| compound | system | functional | remark | thermochemical threshold at 0 K [eV] |
|---|---|---|---|---|
| gas-phase ion-pair formation e⁻ + As(NMe2) → As⁻ + NMe2⁺ (rearranged) + e⁻ | - | CCSD(T)//ωB97X-D3(BJ) | not checked against measurements; a ground state's spin is unsure | 7.12 |
| gas-phase ion-pair formation e⁻ + SbCl2(OiPr) → SbCl(OiPr)⁺ + Cl⁻ + e⁻ | - | ωB97M-V//ωB97X-D3(BJ) | not checked against measurements | 7.43 |
| the gas-phase dissociative ionization e⁻ + Ti(NMe2)2 → Ti(NMe2) + NMe2⁺ (rearranged) + 2 e⁻ | - | CCSD(T)//ωB97X-D3(BJ) | not checked against measurements; a ground state's spin is unsure | 9.54 |
| gas-phase dissociative ionization e⁻ + CoCp(CO)(SMe2) → CoCp(CO) + Me2S⁺ + 2 e⁻ | - | r2SCAN-D4//ωB97X-D3(BJ) | not checked against measurements; the double hybrid and the other functionals disagree; a ground state's spin is unsure | 9.50 |
| gas-phase dissociative electron attachment e⁻ + Mg(OH)(dmap) → Mg(OH) + dmap⁻ | dmap: 1-dimethylamino-2-propoxo | r2SCAN-D4//ωB97X-D3(BJ) | not checked against measurements | 2.87 |
| gas-phase ion-pair formation e⁻ + LaCl2(NMe2) → LaCl2⁻ + NMe2⁺ (rearranged) + e⁻ | - | r2SCAN-D4//ωB97X-D3(BJ) | not checked against measurements | 8.28 |
| gas-phase ion-pair formation e⁻ + BMe2(CH2Ph) → BMe(CH2Ph)⁺ (rearranged) + CH3⁻ + e⁻ | - | CCSD(T)//ωB97X-D3(BJ) | not checked against measurements | 10.07 |
| gas-phase ion-pair formation e⁻ + AlCl2(dmp) → AlCl(dmp)⁺ + Cl⁻ + e⁻ | dmp: 3-dimethylaminopropyl | CCSD(T)//ωB97X-D3(BJ) | not checked against measurements | 7.18 |
| the gas-phase dissociative electron attachment e⁻ + SbCl2(OSiMe3) → SbCl2⁻ + OSiMe3 | - | PBE0-D3(BJ)//ωB97X-D3(BJ) | not checked against measurements; a ground state's spin is unsure | 1.93 |
| NC4H8⁺ (rearranged structure) + InCl2⁻ ion-pair channel of electron collisions with InCl2(NC4H8) in the gas phase | ligand: pyrrolidino | CCSD(T)//ωB97X-D3(BJ) | not checked against measurements | 4.32 |
| the gas-phase dissociative electron attachment e⁻ + P(SMe)3 → P(SMe)2 + SMe⁻ | - | ωB97M-V//ωB97X-D3(BJ) | not checked against measurements | 0.83 |
| gas-phase dissociative ionization e⁻ + PH2(NMe2) → PH2 + NMe2⁺ (rearranged) + 2 e⁻ | - | CCSD(T)//ωB97X-D3(BJ) | not checked against measurements | 8.54 |
| the gas-phase dissociative ionization e⁻ + tmeda → (CH3)2NCH2CH2 + NMe2⁺ (rearranged) + 2 e⁻ | parent molecule: tetramethylethylenediamine | r2SCAN-D4//ωB97X-D3(BJ) | - | 8.84 |
| [M − acac]⁺ EI channel of gas-phase Mn(OH)(acac), e⁻ + Mn(OH)(acac) → Mn(OH)⁺ + acac + 2 e⁻ | acac: acetylacetonato | B2GP-PLYP-D3(BJ)//ωB97X-D3(BJ) | not checked against measurements | 12.03 |
| HfF3(OH2)⁺ + F + 2e⁻ channel in electron ionization of gaseous HfF4(OH2) | - | CCSD(T)//ωB97X-D3(BJ) | not checked against measurements | 13.18 |
| gas-phase dissociative ionization e⁻ + NbHEt4 → NbEt4⁺ (rearranged) + H + 2 e⁻ | - | B2GP-PLYP-D3(BJ)//ωB97X-D3(BJ) | not checked against measurements | 7.96 |